Formula; Case; Method; Remark; Result
(Mg, Zr) co-doped layered hexagonal GaN with 8.33% Mg and 8.33% Zr on the cation sites, layers held flat; clamped to the wurtzite phase's (0001) plane at 0% biaxial strain, one quasi-random Ga40Mg4Zr4N48 cell; r2SCAN+rVV10; -; "effective coordination number of Ga 3.1; mean bond length of gallium atoms 1.861 angstrom; effective coordination number of Mg 3.5; mean bond length of magnesium atoms 1.990 angstrom; effective coordination number of Zr 3.9; mean bond length of zirconium atoms 2.032 angstrom"
h-BN-like GaN with 16.7% In substitution on the cation sublattice, layers constrained to be planar; clamped to the wurtzite phase's (0001) plane at +2% biaxial strain, one quasi-random Ga40In8N48 cell; r2SCAN+rVV10; -; "effective coordination number of Ga 3.2; mean bond length of gallium atoms 1.889 angstrom; effective coordination number of In 3.9; mean bond length of indium atoms 2.107 angstrom; effective coordination number of N 3.1; mean bond length of nitrogen atoms 1.907 angstrom"
zinc blende GaN co-doped with 12.5% Be and 12.5% Hf on the cation sites; stress-free, one quasi-random Ga36Be6Hf6N48 cell; r2SCAN+rVV10; -; "effective coordination number of Ga 4.0; mean bond length of gallium atoms 1.948 angstrom; effective coordination number of Hf 4.0; mean bond length of hafnium atoms 2.033 angstrom; effective coordination number of Be 3.9; mean bond length of beryllium atoms 1.819 angstrom"
tetragonal polymorph of Hf₀.₅Zr₀.₅O₂ (P42/nmc) with 9.38% of its cation sites taken by Ga and 9.38% by P; stress-free, one quasi-random Hf13Zr13Ga3P3O64 cell; r2SCAN+rVV10; the tetragonal cell is distorted, and is tetragonal only on average; "effective coordination number of Ga 4.9; mean bond length of gallium atoms 1.938 angstrom; effective coordination number of Hf 6.5; mean bond length of hafnium atoms 2.129 angstrom; effective coordination number of Zr 6.3; mean bond length of zirconium atoms 2.131 angstrom"